Computed values

Formula, Space group, System, Functional, Remark, Result
CoWP2, P63/mmc, -, DFT (LDA), -, electronic density of states near the Fermi level (within about 0.4 eV) 0.413 states/eV per atom
hexagonal Zr5AlSb3, "P63/mcm, No. 193", "neutral V_Al, 36-site supercell, all Δμ = 0 relative to the elemental phases", DFT-PBEsol, -, ΔEf 1.3 eV
GaSi2GeC3N, Pm, -, rev-vdW-DF2, -, ΔHf -0.2 eV atom⁻¹
niobium trisulphide-I, "P-1, No. 2", "Bi_Nb (site 1 of 2), 1 of 8 replaced", hybrid DFT (HSE06), doubtful: it includes the strain energy of another functional's geometry, substitution energy 3.9 eV
orthorhombic Zr3Ir2NiZnAl2(010) slab, "Amm2, No. 38", 18.3 Å thick layer, hybrid DFT (HSE06), doubtful: it includes the strain energy of another functional's geometry, specific surface energy 2.4 J m-2
tetragonal Y8Ge5Te, "I-4, No. 82", -, DFT (r2SCAN), -, electronic density of states near the Fermi level (within about 0.4 eV) 0.664 states/eV per atom
rhombohedral SrCu3(11-20) slab, "R-3m, No. 166", 6.2 Å thick layer, rev-vdW-DF2, -, work function φ 3.7 eV
Sr2Zr3O8, C2/m, "Hf substituting for Zr (site 2 of 2), 1 in 6", GW (G₀W₀@r2SCAN), -, theoretical widest gap in the density of states around EF 5.986 eV; theoretical electronic gap between occupied and empty levels 5.986 eV
hexagonal Sc4GaC2Bi, "P-6m2, No. 187", "neutral V_Sc (site 1 of 2), periodic cell with 32 atoms", hybrid DFT (HSE06), -, electronic density of states near the Fermi level (within about 0.4 eV) 0.319 states/eV per atom
trigonal Pt2NiAgAl6(11-20) slab, "P3m1, No. 156", 8.4 Å thick layer, DFT-PBEsol, -, electronic density of states near the Fermi level (within about 0.2 eV) 0.338 states/eV per atom
orthorhombic Co4PtNi3, "Pmma, No. 51", "neutral Pt_Co (site 1 of 2), periodic cell with 32 atoms", DFT-PBEsol, -, electronic density of states near the Fermi level (within about 0.4 eV) 1.143 states/eV per atom; DOS spin polarization near EF -65.66 %; net spin magnetization integrated over the cell 35.75 μB; largest local spin magnetic moment μ_spin 1.765 μB
triclinic Fe3Al2Si3, "P-1, No. 2", "Hf_Fe (12-fold site), 1 of 12 replaced", SCAN+rVV10, doubtful: it includes the strain energy of another functional's geometry, substitution energy 3.8 eV
monoclinic Ag2CdSnSSe3, "Cm, No. 8", -, DFT-PBEsol, -, theoretical electronic gap between occupied and empty levels 0.065 eV
hexagonal AuCoS2, "P63/mmc, No. 194", -, DFT-PBEsol, -, ΔHf -0.4 eV atom⁻¹
InB3P4, P-4m2, "Se substituting for P (next to 4 B), 12.5% Se", DFT (LDA), -, electronic density of states near the Fermi level (within about 0.4 eV) 0.203 states/eV per atom
rhombohedral YPt4GaAl2, "R-3m, No. 166", "neutral V_Y, periodic cell with 32 atoms", hybrid DFT (HSE06), -, electronic density of states near the Fermi level (within about 0.4 eV) 0.279 states/eV per atom